Simulation summary

crystal; space group; system; functional; remark; result
CuPt-ordered GaP0.5As0.5; -; -; PBEsol; -; min. optical phonon freq. at Γ (imag. as negative) 67.35 cm^-1
TaNb2VO10; Pm, monoclinic; -; PET-OMat-S+D3(BJ) (machine-learned potential); -; min. optical phonon freq. at Γ (imag. as negative) 14.45 cm^-1
HfPI; P3m1, trigonal; -; PET-MAD-S 1.6+D3(BJ) (machine-learned potential); -; min. optical phonon freq. at Γ (imag. as negative) 85.33 cm^-1
TiSi2O6; C2, monoclinic; biaxial ε∥ = -1.5%, (001) plane; PBE; -; min. optical phonon freq. at Γ (imag. as negative) 80.06 cm^-1
Cu3Au-type PdCu3; -; under biaxial strain of +2% in the (111) plane, other dimensions fixed; PET-OMAD-S (machine-learned potential); -; min. optical phonon freq. at Γ (imag. as negative) 126.4 cm^-1
Na6S5O; P31m, trigonal; biaxial ε∥ = -0.5%, (0001) plane; PBEsol; doubtful; "min. optical phonon freq. at Γ (imag. as negative) 38.54 cm^-1; mean high-frequency relative permittivity 3.744; isotropically averaged refractive index n(λ → ∞) 1.935"
CuPt-ordered In0.5Ga0.5Sb; R3m, rhombohedral; -; revPBE+D3(BJ); -; min. optical phonon freq. at Γ (imag. as negative) 33.74 cm^-1
wurtzite CuCl; P6_3mc, hexagonal; -; PBE+D3; -; min. optical phonon freq. at Γ (imag. as negative) 36.57 cm^-1
Ba2InNbO6; P4/mmm; +1% biaxial strain in the (001) plane; PBEsol; -; min. optical phonon freq. at Γ (imag. as negative) -243.7 cm^-1
SnOS; P4/nmm; -; PET-OMat-S (machine-learned potential); -; min. optical phonon freq. at Γ (imag. as negative) -95.26 cm^-1
hexagonal Li3P; -; -; MACE-MPA-0 (machine-learned potential); -; min. optical phonon freq. at Γ (imag. as negative) 124.5 cm^-1
Sr2HfNbO6; P4/mmm, tetragonal; -; SevenNet-0 (machine-learned potential); -; min. optical phonon freq. at Γ (imag. as negative) 43.46 cm^-1